formula & symmetry & case & theory & remark & result \\
\hline
wurtzite CdS & P63mc & +2% biaxial strain in the (10-10) plane, other dimensions held & GGA-PBEsol & - & strain energy per atom 7.128 meV atom⁻¹; mean in-plane stress σ$_{∥}$ (positive = tensile) 2.516 GPa \\
Cl2 N2 Sb1 V1 & - & 2D slab, strained -1.6% along both in-plane axes & CHGNet 0.3.0 (machine-learned potential) & - & strain energy per atom 2.138 meV atom⁻¹; average in-plane stress σ$_{2D}$ (+ tensile, − compressive) -0.677 N/m \\
magnesium germanium nitride (MgGeN$_{2}$) & P3m1 & +1% equibiaxial strain in (0001) & r²SCAN & - & strain energy per atom 2.648 meV atom⁻¹; mean in-plane stress σ$_{∥}$ (positive = tensile) 3.218 GPa \\
tetragonal lithium indate & - & +1.2% equibiaxial strain in (001) & GGA-PBEsol & - & strain energy per atom 2.003 meV atom⁻¹; mean in-plane stress σ$_{∥}$ (positive = tensile) 2.559 GPa \\
rubidium hydroxide (RbOH) & Cmcm & -1% equibiaxial strain in (001) & revPBE & doubtful: it relaxed to a cell whose proportions differ from the given one's by over 8% & strain energy per atom 0.273 meV atom⁻¹; mean in-plane stress σ$_{∥}$ (positive = tensile) -0.227 GPa \\
Sc1 Si2 Sn2 Sr1 & Amm2 & -1.5% equibiaxial strain in (001) & PET-OMat-S (machine-learned potential) & - & strain energy per atom 3.369 meV atom⁻¹; mean in-plane stress σ$_{∥}$ (positive = tensile) -1.499 GPa \\
Ru3 Si3 V1 Zr2 & Amm2 & -1.2% equibiaxial strain in (001) & MACE-MPA-0 (machine-learned potential) & - & strain energy per atom 4.408 meV atom⁻¹; mean in-plane stress σ$_{∥}$ (positive = tensile) -3.906 GPa \\
carbon (C) & R-3m & -3% equibiaxial strain in (0001) & rev-vdW-DF2 & - & strain energy per atom 66.56 meV atom⁻¹; mean in-plane stress σ$_{∥}$ (positive = tensile) -42.33 GPa \\
alpha-gallium sesquioxide & R-3c & +2% uniaxial deformation along [0001], cell otherwise fixed & PET-OMAD-S (machine-learned potential) & - & strain energy per atom 3.936 meV atom⁻¹; uniaxial stress σ (positive in tension) 6.380 GPa \\
ordered Mg$_{0.6}$Cd$_{0.4}$O & Immm & +3% equibiaxial strain in (001) & MACE-MPA-0+D3(BJ) (machine-learned potential) & - & strain energy per atom 15.36 meV atom⁻¹; mean in-plane stress σ$_{∥}$ (positive = tensile) 7.264 GPa \\
Hf3ZrO8 & C2/m & -3% biaxial strain in the (001) plane & DFT-LDA & - & strain energy per atom 21.92 meV atom⁻¹; mean in-plane stress σ$_{∥}$ (positive = tensile) -9.420 GPa \\
Ag3 Co1 & P-6m2 & +2% equibiaxial strain in (0001) & MACE-MPA-0 (machine-learned potential) & - & strain energy per atom 7.771 meV atom⁻¹; mean in-plane stress σ$_{∥}$ (positive = tensile) 3.565 GPa \\
zinc thioindate (ZnIn$_{2}$S$_{4}$) & - & 2D slab, uniaxially strained by +3% along a shortest lattice vector, transverse dimensions unchanged & DFT-LDA & - & strain energy per atom 4.892 meV atom⁻¹; uniaxial membrane stress (negative in compression) 3.333 N/m \\
lead niobate (PbNb$_{2}$O$_{6}$) & R3 & -1% equibiaxial strain in (0001) & GGA-PBE & - & strain energy per atom 1.835 meV atom⁻¹; mean in-plane stress σ$_{∥}$ (positive = tensile) -1.897 GPa \\
ordered Ga$_{0.5}$Al$_{0.5}$Sb & P-4m2 & -2% equibiaxial strain in (001) & RPBE & - & strain energy per atom 6.312 meV atom⁻¹; mean in-plane stress σ$_{∥}$ (positive = tensile) -1.643 GPa \\
willemite-II trisilicon tetranitride & I-43d & uniaxial strain ∥ [111]: +1.5% & PET-OMat-S+D3(BJ) (machine-learned potential) & - & strain energy per atom 3.400 meV atom⁻¹; uniaxial stress σ (positive in tension) 7.478 GPa \\
GeSiC2 & P3m1 & +2% biaxial strain in the (0001) plane, other dimensions held & GFN1-xTB (tight binding) & - & strain energy per atom 13.22 meV atom⁻¹; mean in-plane stress σ$_{∥}$ (positive = tensile) 8.604 GPa \\
Al2 Cu1 & P-3m1 & +2.4% equibiaxial strain in (0001) & EAM (force field) & - & strain energy per atom 11.40 meV atom⁻¹; mean in-plane stress σ$_{∥}$ (positive = tensile) 5.316 GPa \\
ordered Hf$_{0.5}$Zr$_{0.5}$O$_{2}$ & P2$_{1}$ & +3% equibiaxial strain in (010) & MACE-MPA-0 (machine-learned potential) & - & strain energy per atom 23.75 meV atom⁻¹; mean in-plane stress σ$_{∥}$ (positive = tensile) 9.002 GPa \\
Cd3 S2 Se1 & Cm & (100) biaxial strain, ε$_{∥}$ = -2.25%, ε$_{⊥}$ = 0 & Stillinger-Weber (force field) & - & strain energy per atom 11.88 meV atom⁻¹; mean in-plane stress σ$_{∥}$ (positive = tensile) -3.419 GPa \\
ordered Mg$_{0.2}$Cd$_{0.2}$Zn$_{0.6}$O & R3m & -1.5% equibiaxial strain in (10-10) & GGA-PBE & - & strain energy per atom 3.273 meV atom⁻¹; mean in-plane stress σ$_{∥}$ (positive = tensile) -2.592 GPa \\
As2 In7 P5 & R3m & +1.5% equibiaxial strain in (0001) & PBE+D3(BJ) & - & strain energy per atom 4.601 meV atom⁻¹; mean in-plane stress σ$_{∥}$ (positive = tensile) 1.801 GPa \\
TaNbRu2 & P4/mmm & -3.6% biaxial strain in the (001) plane & PET-OMat-S (machine-learned potential) & - & strain energy per atom 41.66 meV atom⁻¹; mean in-plane stress σ$_{∥}$ (positive = tensile) -11.75 GPa \\
Cu2 In1 O4 Sc1 & P-3m1 & +0.75% equibiaxial strain in (11-20) & GGA-PBE & - & strain energy per atom 1.177 meV atom⁻¹; mean in-plane stress σ$_{∥}$ (positive = tensile) 2.046 GPa \\